DFT results

Formula & Space group & Case & Functional & Result \\
\hline
monoclinic Ga1 La2 Pd4 Pt2 & C2/m, no. 12 & - & PBEsol & electronic density of states near the Fermi level (within about 0.2 eV) 0.379 states/eV per atom \\
CrB-type yttrium monosilicide & Cmcm, no. 63 & - & TM & electronic density of states near the Fermi level (within about 0.2 eV) 0.512 states/eV per atom; mean Fermi velocity ⟨v$_F$⟩ 4.556 10⁵ m/s \\
orthorhombic Ge3 Sc1 & Cmcm, no. 63 & - & rVV10 & electronic density of states near the Fermi level (within about 0.2 eV) 0.364 states/eV per atom \\
tetragonal niobium disulfide & P4$_2$/mnm, no. 136 & - & AM05 & electronic density of states near the Fermi level (within about 0.2 eV) 0.506 states/eV per atom \\
monoclinic Al2 C3 Ti2 & C2/m, no. 12 & in the Hf$_2$Al$_2$C$_3$ lattice & r2SCAN & electronic density of states near the Fermi level (within about 0.2 eV) 0.471 states/eV per atom \\
rhombohedral Bi1 In2 Se1 & R-3m, no. 166 & in the In$_2$BiTe lattice & LDA & electronic density of states near the Fermi level (within about 0.2 eV) 0.433 states/eV per atom; mean Fermi velocity ⟨v$_F$⟩ 8.500 10⁵ m/s; shear modulus (VRH average) 14.94 GPa; Hill-averaged Young's modulus 39.69 GPa; stiffness matrix element C11 56.18 GPa; stiffness matrix element C12 29.02 GPa \\
tetragonal Ga6 Ni1 Sr1 & P4/mmm, no. 123 & - & PBEsol & electronic density of states near the Fermi level (within about 0.2 eV) 0.289 states/eV per atom; shear modulus (VRH average) 42.90 GPa; Hill-averaged Young's modulus 108.2 GPa; stiffness matrix element C11 138.0 GPa; stiffness matrix element C12 29.82 GPa; stiffness matrix element C13 50.08 GPa \\
A15 V$_3$Pt & - & pressurized to 1.5 GPa & PBEsol & electronic density of states near the Fermi level (within about 0.2 eV) 1.415 states/eV per atom \\